- rhombohedral Mg2HfSnO6 in R3: r2SCAN V/N 11.3 Å3/atom
- tetragonal ditantalum silicide in I4/mcm: PBE V/N 16.3 Å3/atom